{"formula": "AgCmO2", "sg": "R-3m", "xc": "r2SCAN meta-GGA", "calculated lowest direct bandgap [eV]": 1.97}
{"formula": "monoclinic LuOHCl₂", "sg": "C2/m, monoclinic", "xc": "HSE06 hybrid DFT", "calculated lowest direct bandgap [eV]": 6.84}